{"formula": "a-Ti0.50Si0.50/Si interface model 20 with B_Si in plane 4 (site 2, 4 Si in the first shell)", "xc": "DFT (r2SCAN)", "volume added by the dopant [Å³]": -10.4, "energy left once the dopant is taken out [eV]": 0.00076, "volume change left once the dopant is taken out, in size [Å³]": 0.40}
{"formula": "Se_Ge at the a-Ti0.62(Si,Ge)0.38/Si0.5Ge0.5 contact (plane 3, site 3, 3 Ge + 1 Si neighbours, sample 4)", "xc": "DFT (r2SCAN)", "volume added by the dopant [Å³]": 1.70, "energy left once the dopant is taken out [eV]": 3e-05, "volume change left once the dopant is taken out, in size [Å³]": 0.0048}